LAK on r2SCAN geometries run on a-In-Zn-O (cation ratio In:Zn = 5:1), H atom (neighbours Zn at 1.75 Å (which has 3 O), In at 2.20 Å (4 O); nearest O at 2.38 and 2.74 Å) at interstitial H (charge 0; as H on metal; nearest metals Zn at 1.8 Å, In at 2.2 Å, In at 2.8 Å, In at 3.0 Å and Zn at 3.1 Å) (remark: a learned potential made the glass; the structure isn't a minimum in HSE06; this form is never the stable one in HSE06) finished: ¹H isotropic hyperfine parameter a = 706 MHz, smallest-magnitude eigenvalue of the ¹H hyperfine matrix = 705 MHz, intermediate-magnitude principal value of the ¹H hyperfine tensor = 706 MHz, strongest principal hyperfine coupling to the hydrogen-1 nucleus = 707 MHz
LAK on r2SCAN geometries run on a-Ga-Zn-O (cation ratio Ga:Zn = 1:1), H atom (neighbours Zn at 1.68 Å (which has 3 O), Zn at 1.72 Å (3 O); nearest O at 2.60 and 2.82 Å) at an O vacancy holding one H (charge 0; as H on metal; the missing O was bonded to 1 Ga and 3 Zn; nearest metals Zn at 1.9 Å, Zn at 2.1 Å, Ga at 2.1 Å, Zn at 3.0 Å and Ga at 3.3 Å) (remark: not checked against measurements; a learned potential made the glass; the structure isn't a minimum in HSE06; it may ionize in a larger cell; this form is never the stable one in HSE06) finished: ¹H isotropic hyperfine parameter a = 13.1 MHz, smallest-magnitude eigenvalue of the ¹H hyperfine matrix = 11.7 MHz, intermediate-magnitude principal value of the ¹H hyperfine tensor = 11.8 MHz, strongest principal hyperfine coupling to the hydrogen-1 nucleus = 15.7 MHz